* O vacancy with 2 of its neighboring O swapped for 2 N, near the a-Al₂O₃/a-In₃GaZn₂O₈ interface, d_int = 0.4 Å (in a-In₃GaZn₂O₈, from interface #1): HSE06 (remark: one site in one model; the glass itself may hold the carrier; includes a wider rearrangement of the stack; an unsure charge correction; this method missed its lab check) E_t − E_v (+4/+1), a-In₃GaZn₂O₈ 1.76 eV
* H_i point defect near the interface of a-HfO₂ on a-In₃GaZn₂O₈, 0.6 Å inside a-HfO₂ from interface 1, coordinated by 1 O (q = +1) or by 2 Hf and 1 Zn (q = -1): TASK (remark: one site in one model; one charge is only metastable; the same calculation in HSE06 missed its lab check) E_t − E_v (+1/0), a-In₃GaZn₂O₈ 4.42 eV, E_t − E_v (+1/-1), a-In₃GaZn₂O₈ 2.38 eV